Task: estimate the r²SCAN+rVV10 result for the reaction Si-O + HBr → Si-Br + H-O of one molecule with one Si-O bond in amorphous Si4O5N2 (at one 1.62 Å bond picked for a low transition state, with the attacked Si bonded to 2 O and 2 N, and the leaving O to 2 Si at an angle of 132° to the bond, at the transition state) (remark: a learned potential made the glass; the attacked bond doesn't fully break).
Answer: q_Bader(attacked Si) 3.10 e, Bader charge on the leaving O atom -1.56 e, QTAIM charge of the molecule's Br atom -0.65 e and q_Bader(transferred H) 0.64 e

Task: estimate the r²SCAN on HSE06 geometries result for the yttrium–vacancy complex (YAl–VAl) in wurtzite aluminium nitride (charge -1, spin 1, about Cs symmetry, nucleus: Al with 4 N at 1.87 to 1.89 Å, 1.88 Å from the atom with the most spin, mean of 2 alike).
Answer: Voronoi atomic spin population ρ 0.002 electrons

Task: estimate the HISS result for an O vacancy with added 2 H near the interface of amorphous Al2O3 on SnO(001) (2.7 Å from interface 1 on the SnO side) (remark: one site in one model; includes a wider rearrangement of the stack; a lower state of another sort isn't counted; the passivant doesn't stay bonded at the defect; not checked against measurements).
Answer: total binding energy with respect to 2 isolated H atoms (positive = stable), with the charge state held at +2 4.16 eV, binding energy of 2 H atoms with respect to free atoms, positive for bound, Fermi level at the SnO valence-band edge 4.45 eV, energy released on binding 2 free H atoms, EF at mid-gap of SnO 4.25 eV and energy released on binding 2 free H atoms, EF = E_CBM of SnO 4.16 eV

Q: What does r2SCAN give for Mo at the Σ9 (114)[1-10] symmetric tilt grain boundary in fcc Ir (one solute atom per 1.25 nm²) (remark: not checked against measurements; the parted cell's thin grains changed as it relaxed)?
A: The E(solute at its most stable site on either fracture surface) − E(solute on a substitutional site in bulk Ir) is -0.38 eV.

Q: What does r²SCAN+rVV10 give for a lone Na ad-atom on Ta(110)?
A: The dTS(ad–Ta), shortest, lowest-barrier hop is 3.25 Å, the transition-state height above the clean surface's topmost atom, for the lowest-barrier hop is 2.90 Å, the q_Bader at the saddle point of the easiest hop is 0.81 e and the size of the adatom's Hirshfeld spin moment at the activated state of the easiest hop is 0.00 Bohr magnetons.

Q: What does r²SCAN+rVV10 give for the band of the antisymmetric N-H stretch of NH2 bonded to two Ru (2 modes per cell) at the reacting site after the step N2H4 → NH2* + NH2* (N2H4 dissociates at its N-N bond) on bare (0001)-oriented Ru (lateral cell size 1.0 nm²) (remark: the product may have lower forms)?
A: The mean length of the bonds involved in the stretch is 1.017 Å and the bond-projected interatomic force constant in Cartesian coordinates is 39.8 eV/Å².

Q: What does G0W0@ωB97X-D3(BJ)//ωB97X-D3(BJ) give for gaseous SiH2(NHtBu) (name: (tert-butylamido)dihydridosilicon) (remark: not checked against measurements)?
A: The binding energy of the occupied level numbered 7 from the HOMO, degenerate sets counted once is 12.4 eV, the binding energy of the occupied level numbered 8 from the HOMO, degenerate sets counted once is 12.8 eV, the binding energy of the occupied level numbered 9 from the HOMO, degenerate sets counted once is 13.3 eV, the binding energy of the occupied level numbered 10 from the HOMO, degenerate sets counted once is 13.6 eV, the binding energy of the occupied level numbered 11 from the HOMO, degenerate sets counted once is 14.2 eV and the binding energy of the occupied level numbered 12 from the HOMO, degenerate sets counted once is 14.5 eV.

Task: estimate the r²SCAN+rVV10 result for a wurtzite-phase AlN(0001) layer between two platinum (111) contacts held at the same potential (8 cation planes thick, fcc Pt strained to fit the film, abrupt single-domain model, with 1/3 H added for each outermost cation at its top interface, polarized toward the top interface, planes counted from the interface that the polarization points away from) (remark: not checked against measurements; an electrode reconstructed).
Answer: mean cation Bader charge q_Bader in cation plane 1 2.40 e, mean cation Bader charge q_Bader in cation plane 2 2.40 e, mean cation Bader charge q_Bader in cation plane 3 2.40 e, mean cation Bader charge q_Bader in cation plane 4 2.40 e, mean cation Bader charge q_Bader in cation plane 5 2.40 e and mean cation Bader charge q_Bader in cation plane 6 2.40 e

Task: estimate the rev-vdW-DF2 result for the elementary step SiH3Cl* → SiH2Cl* + H* on TaSi2(10-12) (Si termination) with CH3O pre-adsorbed at 7.9 per nm² (simulation cell of 1.53 nm² in the surface plane) (remark: this method missed its lab check on clean surfaces' barriers; the layer has a lower arrangement that the search missed; the saddle has no imaginary mode on a rigid slab; the surface itself rearranges; the search may have missed a lower arrangement of the layer; may include a further rebuilding of the surface; the saddle is mainly another motion than the bond's breaking).
Answer: transition-state energy relative to that on the clean surface, both referenced to the gas phase 0.85 eV

Q: What does r²SCAN ΔSCF give for the O atom (of those within 4 Å) whose 1s level changes most at an O vacancy holding two H (charge 0) in amorphous In-Ga-Zn oxide (In:Ga:Zn = 3:1:2) (remark: not checked against measurements; a learned potential made the glass; some sites include a lasting rearrangement of the glass)?
A: The mean O 1s binding energy of 8 sites minus that of all O atoms in the defect-free film is -0.09 eV, the O 1s BE shift vs. the defect-free film's O mean (lowest of 8 sites) is -0.64 eV, the XPS binding-energy shift of O 1s from the oxygen average in the defect-free film (highest value among 8 sites) is 0.48 eV and the dispersion (1 s.d.) of oxygen 1s core-level shifts among 8 sites is 0.39 eV.

Q: What does HSE06 on r²SCAN geometries give for a Ga atom (bonded to 4 O; 3.72 Å from the defect) at an O vacancy holding one H (charge -1; as H on metal; the missing O was bonded to 1 In, 1 Ga and 2 Zn; nearest metals Ga at 1.8 Å, Zn at 2.1 Å, In at 2.4 Å, Zn at 2.7 Å and Ga at 3.2 Å) in amorphous multicomponent oxide with In, Ga and Zn cations in a mole ratio of 3:2:1 (remark: such values missed their lab check; a learned potential made the glass; it may ionize in a larger cell; metals trap two of the electrons, and in HSE06 such forms are almost never as stable as charge +1)?
A: The ⁷¹Ga quadrupolar coupling constant C_Q is 14.7 MHz.

Task: estimate the r2SCAN result for an In atom (bonded to 6 O; 3.61 Å from the defect) at an O vacancy holding one H (charge +1; as H on metal; the missing O was bonded to 4 In; nearest metals In at 2.0 Å, In at 2.3 Å, In at 2.4 Å, In at 2.5 Å and In at 3.3 Å) in amorphous In-Ga oxide (In:Ga = 2:1) (remark: such values missed their lab check, which had only other elements; a learned potential made the glass; includes a lasting rearrangement of the glass).
Answer: ¹¹⁵In C_Q -157 MHz and asymmetry ηQ of the quadrupole coupling tensor 0.75

Q: What does r²SCAN ΔSCF give for a Ga atom (neighbours O at 1.80, 1.81, 1.83 and 1.84 Å; nearest metal Zn at 2.99 Å) in amorphous multicomponent oxide with In, Ga and Zn cations in a mole ratio of 1:1:4 (sample 5, generated by quenching, no defect introduced) (remark: not checked against measurements; a learned potential made the glass)?
A: The Ga 2p XPS binding energy shift vs. the mean over Ga atoms in the defect-free film is -0.31 eV.

Task: estimate the HSE06+rVV10 on r²SCAN+rVV10 geometries result for one Cd atom on substrate-free monolayer 1H-WS2 with a W-centred vacancy complex that includes all six S neighbours, three from each face (remark: the same calculation in r2SCAN+rVV10 missed its lab check; the empty opening is metastable).
Answer: binding energy at the most stable site, relative to the free atom (positive = bound) 4.38 eV and energy of the most strongly bound site measured from the adatom state on the pristine sheet -4.15 eV

Q: What does HSE06 on r²SCAN geometries give for an O atom (bonded to 1 In, 1 Ga and 1 Zn at 1.80 to 2.10 Å) in amorphous multicomponent oxide with In, Ga and Zn cations in a mole ratio of 1:2:1 (sample 5, generated by quenching, no defect introduced) (remark: such values missed their lab check; a learned potential made the glass)?
A: The ¹⁷O C_Q is 4.82 MHz.

Task: estimate the r2SCAN result for cobalt monoaluminide in Pm-3m, cubic (tensile axis ∥ [100], all other σij = 0) (remark: run without spin, though a magnetic state lies lower at the highest stress; past the first instability in r2SCAN).
Answer: lateral strain ε_lat normal to the plane containing the load axis and [010] at 42.5% longitudinal tensile strain -9.8 %, lateral strain ε_lat normal to the plane containing the load axis and [010] at 45% longitudinal tensile strain -10.1 %, lateral strain ε_lat normal to the plane containing the load axis and [010] at 47.5% longitudinal tensile strain -10.3 %, lateral strain ε_lat normal to the plane containing the load axis and [010] at 50% longitudinal tensile strain -10.5 %, lateral strain ε_lat normal to the plane containing the load axis and [010] at 52.5% longitudinal tensile strain -10.7 % and lateral strain ε_lat normal to the plane containing the load axis and [010] at 55% longitudinal tensile strain -10.8 %

Q: What does rev-vdW-DF2 give for CHNH on η2-CuAl(001) with mixed Al/Cu termination (cell axes ordered b < c < a)?
A: The d_min(C–Al), adsorbate C to surface Al is 2.02 Å, the d_min(N–Al), adsorbate N to surface Al is 1.96 Å, the length of the C–H bond in the adsorbed state is 1.10 Å, the length of the C–N bond in the adsorbed state is 1.31 Å and the length of the N–H bond in the adsorbed state is 1.03 Å.

Q: What does HSE06 on r²SCAN geometries give for an O atom (bonded to 4 In; 3.58 Å from the defect) at an O vacancy (charge +2; the missing O was bonded to 3 In; nearest metals In at 1.9 Å, In at 2.0 Å, In at 2.2 Å, In at 3.7 Å and In at 3.9 Å) in amorphous In-Zn-O with In:Zn = 5:1 (remark: such values missed their lab check; a learned potential made the glass)?
A: The ¹⁷O C_Q is -2.31 MHz.

Task: estimate the r2SCAN result for the (101) surface of TiO2 in P42/mnm (rutile-type structure, 17.4 Å slab, cut between atomic planes 0.97 Å apart, with O outermost on both sides, reconstructed in a cell of 5.46 × 9.19 Å) (remark: may depend on the slab's thickness; may be a surface state).
Answer: ionisation potential (vacuum level minus highest occupied level) 8.07 eV

Task: estimate the binary-encounter-Bethe (BEB) theory on G0W0 levels//ωB97X-D3(BJ) result for gaseous FeMe2 (name: dimethyliron) (remark: not checked against measurements).
Answer: total cross section for ionization by electron impact at 10 eV 0.165 Å², total cross section for ionization by electron impact at 12 eV 0.661 Å², total cross section for ionization by electron impact at 15 eV 1.92 Å², total cross section for ionization by electron impact at 20 eV 4.27 Å², total cross section for ionization by electron impact at 30 eV 7.44 Å² and total cross section for ionization by electron impact at 50 eV 9.94 Å²

Q: What does r2SCAN give for cleavage through a sheet of interstitial Fe in the (111) plane of Si in Fd-3m (1.95 Fe per nm² or 1 per 4 primitive cells of the plane, neutral cell, cut between atomic planes 2.36 Å apart) (remark: on a k-mesh that may miss the band edges)?
A: The calculated band-gap energy at an unrelaxed cleavage opening of 2.2 Å is 0.44 eV.

Task: estimate the rev-vdW-DF2 result for the reaction Ru(EtCp)* → Ru(cyclo[C(CH2CH2)CHCHCHCH])* + H* on Al/Ru-terminated RuAl(110).
Answer: TS C···H distance (bond cleavage) 1.59 Å, imaginary frequency of the transition state (magnitude, rigid slab) 961 cm-1, Bader charge on the adsorbate in the transition state (net) -0.60 e and zero-point vibrational energy correction to the forward reaction barrier -0.14 eV

Q: What does DD-PBE0 on r²SCAN+rVV10 geometries give for perovskite-structured BaZrO3 with 1 vacancy on the Ba sublattice and 1 on the O sublattice per 8 f.u. (lowest-energy supercell configuration found, free of stress, orthorhombic Amm2) (remark: not checked against measurements)?
A: The calculated electronic band gap is 4.4 eV.

Q: What does rev-vdW-DF2 give for splitting of Rh(CH2CHCH2)(CO)* into co-products Rh(CH2CHCH2)* and CO* on the (100) face of rhodium (remark: this method puts whole depositions too far uphill)?
A: The reaction energy for separately adsorbed reactants and products is -0.01 eV.